First-principles data

Within r2SCAN meta-GGA, Ca2LaPt9 (space group R-3m) is found to have an avg. Bader charge (Ca) of 1.43 e, an avg. Bader charge (La) of 1.76 e and an avg. Bader charge (Pt) of -0.51 e. orthorhombic Y4CCl6 (space group Pbam) was studied in r2SCAN+rVV10, where its avg. Bader charge (Y) equals 1.82 e, its avg. Bader charge (C) equals -2.51 e and its avg. Bader charge (Cl) equals -0.80 e.